Calculated properties

According to r²SCAN, interstitial H near the interface of SiO2 on Si0.5Ge0.5(001) strained to Si (2.1 Å into the Si0.5Ge0.5 from interface 1, bonded to 2 Si at charge +1, bonded to 1 Si at charge -1, Fermi level at the VBM of Si0.5Ge0.5, against H2 molecules) (remark: one site in one model; its depth differs with its charge; not checked against measurements) has a formation energy (q = -1) of 1.30 eV. At the r2SCAN+rVV10//rev-vdW-DF2 level, CHCHCCHCHCHC adsorbed on Rh(111) (remark: the same calculation in rev-vdW-DF2 missed its lab check; the slab's lower magnetic state isn't used) shows a formation energy with CH4(g) and H2(g) as reference states of 6.79 eV. According to HSE06-D3(BJ)//r2SCAN+rVV10, the reaction Cu* + Cl* + C2H6(g) → Cu(C2H5)* + HCl(g) at a top Cu atom (originally bonded to 4 Cl) on CuCl2 (001) surface (in-plane supercell area: 1.67 nm2) (remark: not checked against measurements; a lower magnetic state may exist; a state may be metastable; an electron also moves, which the equation doesn't show; its electronic state is in doubt) has a reaction energy for uptake of the ligand of 1.95 eV. According to B2GP-PLYP-D3(BJ)//ωB97X-D3(BJ), dissociative electron ionisation of an isolated Mo(O)HCl molecule into MoOCl⁺, atomic hydrogen and 2 outgoing electrons (remark: not checked against measurements) has a thermochemical onset at 0 K of 11.09 eV. According to r²SCAN, an In atom (bonded to 6 O; 3.05 Å from the defect) at interstitial H (charge -1; as a hydroxyl; nearest metals Ga at 2.7 Å, In at 2.8 Å, In at 2.8 Å, Zn at 2.9 Å and In at 2.9 Å) in amorphous InGaZnO4 (a-InGaZnO4) (remark: not checked against measurements; a learned potential made the glass; it may ionize in a larger cell; metals trap two of the electrons, and in HSE06 such forms are almost never as stable as charge +1; without the cell's charged background, about 0.2 eV higher per unit of positive charge; with the core hole its sign may differ) has an initial-state contribution to the In 1s binding energy shift from the average over In atoms in the defect-free film of 0.10 eV and an In 1s binding energy shift without final-state effects, relative to the same atom in the absence of the defect of 0.08 eV. According to B3LYP-D4/C-PCM, the fourth transition state in the aqueous oxidation of the Si-P bond of SiH2(OH)-PH2 (a cluster model of phosphorus-doped silicon) by peracetic acid (3 further explicit waters, etchant at 1 mol/L, multistep oxidation; at this point: Si-O forms) has a length of the Si–P bond to the leaving group of 2.286 Å, a magnitude of the imaginary frequency ν‡ of 40 cm^-1, a Si···O distance for the bond being formed of 3.200 Å and an angle between the forming bond and the leaving-group bond of 155 degrees. According to RPBE//rev-vdW-DF2, CH3C(C)CHC(C)CH3(a) → CH3C(C)CH(a) + CH3CC(a) on nitrogen-precovered ruthenium (0001) at 3.9 N nm⁻² (periodic surface cell of 1.02 square nanometres) (remark: not checked against measurements; the layer rearranges into a higher form than its reference, and a lower one may exist; the search may have missed a lower arrangement of the layer) has a Δ_rE for separately adsorbed species of 0.71 eV. According to r2SCAN on HSE06 geometries, a Sn atom occupying a Hf lattice site (Sn_Hf) in baddeleyite-type hafnium(IV) oxide (charge +1, spin 1/2, about C1 symmetry, nucleus: Hf with 7 O at 2.03 to 2.21 Å, 2.17 Å from the atom with the most spin) has a Voronoi spin population of the atom of -0.012 electrons. According to HISS + transition-state theory with r2SCAN prefactors, H interstitial in amorphous In-Ga-O (In:Ga = 3:1) (remark: a learned potential made the glass; the activation energy is too high, to judge by measurements) has a standard deviation across samples of the Arrhenius activation energy of defect diffusion, charge state +1, 100 to 400 °C of 0.22 eV. At the HSE06-D3(BJ)//r2SCAN+rVV10 level, the reaction Si2H6(g) → Si2H5* + H* (dissociative adsorption; Si2H5 goes to the Ge atom and H to the Si atom) at two bonded surface atoms (bare Si and bare Ge) on H/Si(110) surface, H-covered everywhere but the reaction site (1.25 nm² simulation cell) (remark: r2SCAN+rVV10 missed its lab check on barriers) shows an E_a from the adsorbed state of 0.37 eV, an apparent activation energy (TS relative to the separated reactants) of -0.24 eV, a ΔE‡_rev of 2.05 eV and an energetic span of the reaction path (largest rise from any state to a later one) of 0.37 eV. According to r²SCAN, S substituting for Al at the Σ3 (112)[1-10] symmetric tilt grain boundary in L1_2 Al3Sc (substitutional at an Al site 0.3 Å from the GB plane, one solute per 1.64 nm²) (remark: not checked against measurements) has an impurity segregation energy with respect to a substitutional lattice site in bulk Al3Sc (negative if bound) of -1.31 eV. According to transition-state theory on rev-vdW-DF2//r2SCAN+rVV10, the reaction HfCl4 → HfCl3* + Cl* at a full inhibitor layer of hexanethiol (bound by HexSH → C6H13S* + ½ H2; 6.1 per nm²) on bare Cu(111) (1.48 nm² cell, gas at 10 Pa) (remark: not checked against measurements; a product has no bond to the surface, and might desorb; an inhibitor lifts off the surface, over an unknown barrier; from a constrained structure, not a true saddle; includes a rearrangement of the surface; the inhibitors move aside, over an unknown barrier; the product can fall back, so it assumes a further step that takes 1 s; the top may be a constrained point on the way into the layer; with estimated vibrations) has a log10 of the net rate per site in s⁻¹ at 150 °C, ignoring competing reactions of -21.6, a log10 of the net rate per site in s⁻¹ at 250 °C, ignoring competing reactions of -18.4 and a log10 of the net rate per site in s⁻¹ at 350 °C, ignoring competing reactions of -17.3.